Simulation summary

HfO$_{2}$(-111) (monoclinic, hydroxylated, 2.3 terminal OH + 2.3 bridging OH + 2.3 H$_{2}$O per nm²), surface O atom (bonded to 2 H and Hf; donating an H bond to F; 0.2 Å above the adsorbate-free surface's top heavy atom) beside reacted HF (split into F (on Hf) and H (on O)), coverage 0.76 per nm² / r²SCAN+rVV10 (remark: other products may be lower) / minimum O–H bond length 0.97 Å / longest O–H bond 0.99 Å / internuclear distance of the oxygen-hafnium bond 2.29 Å / donated H-bond length (H···F) 1.69 Å